Calculated properties

Formula  Space group  Case  Theory  Average distance from Ti to its 12 nearest neighbors [angstrom]
orthorhombic Co<sub>2</sub>Rh<sub>2</sub>Ru<sub>2</sub>TiTa  Pmmm  2:2 superlattice  GGA-PBEsol  2.637